{"formula": "Al4 Au1 Rh3", "sg": "P4/mmm, no. 123", "xc": "r2SCAN", "electric field gradient Vzz at Au [×10²¹ V/m²]": 7.29, "(Vxx − Vyy)/Vzz at the Au site": 0.00, "absolute value of the nuclear quadrupole coupling constant of gold [MHz]": 96.4, "Au NQR frequency ν_NQR (highest line) [MHz]": 48.2}
{"formula": "Au1 Pd1 Zr1", "sg": "I4mm, no. 107", "xc": "r2SCAN", "electric field gradient Vzz at Au [×10²¹ V/m²]": -15.6, "(Vxx − Vyy)/Vzz at the Au site": 0.00, "absolute value of the nuclear quadrupole coupling constant of gold [MHz]": 206, "Au NQR frequency ν_NQR (highest line) [MHz]": 103}
{"formula": "Ir1 Pt3 Si4", "sg": "Pm, no. 6", "xc": "r2SCAN", "electric field gradient Vzz at Ir [×10²¹ V/m²]": -7.47, "(Vxx − Vyy)/Vzz at the Ir site": 0.24, "absolute value of the nuclear quadrupole coupling constant of iridium [MHz]": 147, "Ir NQR frequency ν_NQR (highest line) [MHz]": 74.4}
{"formula": "Rb3NaAu2Sb2", "sg": "Pm", "xc": "r²SCAN+rVV10", "electric field gradient Vzz at Au [×10²¹ V/m²]": -48.6, "(Vxx − Vyy)/Vzz at the Au site": 0.09}
{"formula": "Ag2 Pd3 Pt1", "sg": "P2₁/m, no. 11", "xc": "r2SCAN", "electric field gradient Vzz at Pt [×10²¹ V/m²]": -8.38, "(Vxx − Vyy)/Vzz at the Pt site": 0.02}
{"formula": "VRh4Pt2", "sg": "C2/m", "xc": "r2SCAN", "electric field gradient Vzz at Pt [×10²¹ V/m²]": 2.04, "(Vxx − Vyy)/Vzz at the Pt site": 0.09}
{"formula": "Ag2 Au1 Zn2", "sg": "Immm, no. 71", "xc": "r2SCAN", "electric field gradient Vzz at Au [×10²¹ V/m²]": -7.73, "(Vxx − Vyy)/Vzz at the Au site": 0.03, "absolute value of the nuclear quadrupole coupling constant of gold [MHz]": 102, "Au NQR frequency ν_NQR (highest line) [MHz]": 51.1}
{"formula": "Mg1 Pt2 Sr1 Zr1", "sg": "I4̄m2, no. 119", "xc": "r2SCAN", "electric field gradient Vzz at Pt [×10²¹ V/m²]": -26.7, "(Vxx − Vyy)/Vzz at the Pt site": 0.56}
{"formula": "Pt1 Sc2 Si1", "sg": "Amm2, no. 38", "xc": "r2SCAN", "electric field gradient Vzz at Pt [×10²¹ V/m²]": 32.8, "(Vxx − Vyy)/Vzz at the Pt site": 0.02}
{"formula": "Au1 Ba4 Pt2", "sg": "I4̄2d, no. 122", "xc": "r2SCAN", "electric field gradient Vzz at Au [×10²¹ V/m²]": -10.8, "(Vxx − Vyy)/Vzz at the Au site": 0.00, "absolute value of the nuclear quadrupole coupling constant of gold [MHz]": 143, "Au NQR frequency ν_NQR (highest line) [MHz]": 71.3}
{"formula": "Br15 Os2 Y10", "sg": "P1̄, no. 2", "xc": "r²SCAN+rVV10", "electric field gradient Vzz at Os [×10²¹ V/m²]": 39.9, "(Vxx − Vyy)/Vzz at the Os site": 0.69, "absolute value of the nuclear quadrupole coupling constant of osmium [MHz]": 829, "Os NQR frequency ν_NQR (highest line) [MHz]": 446}
{"formula": "Pt2 Y4 Zn5", "sg": "P2/m, no. 10", "xc": "r2SCAN", "electric field gradient Vzz at Pt [×10²¹ V/m²]": 33.4, "(Vxx − Vyy)/Vzz at the Pt site": 0.40}
{"formula": "Al2 Ir1 Mn2 Pt1 Ti2", "sg": "P4̄m2, no. 115", "xc": "r2SCAN", "electric field gradient Vzz at Ir [×10²¹ V/m²]": -2.81, "(Vxx − Vyy)/Vzz at the Ir site": 0.00}
{"formula": "Au1 Ge1 Pd2 Sr1", "sg": "P4/nmm, no. 129", "xc": "r2SCAN", "electric field gradient Vzz at Au [×10²¹ V/m²]": -24.6, "(Vxx − Vyy)/Vzz at the Au site": 0.00, "absolute value of the nuclear quadrupole coupling constant of gold [MHz]": 326, "Au NQR frequency ν_NQR (highest line) [MHz]": 163}
{"formula": "Au1 In1", "sg": "Cmcm, no. 63", "xc": "r2SCAN", "electric field gradient Vzz at Au [×10²¹ V/m²]": 14.7, "(Vxx − Vyy)/Vzz at the Au site": 0.04, "absolute value of the nuclear quadrupole coupling constant of gold [MHz]": 195, "Au NQR frequency ν_NQR (highest line) [MHz]": 97.3}
{"formula": "B1 C1 Ir1 Th1", "sg": "P4/nmm, no. 129", "xc": "r2SCAN", "electric field gradient Vzz at Ir [×10²¹ V/m²]": 48.0, "(Vxx − Vyy)/Vzz at the Ir site": 0.00}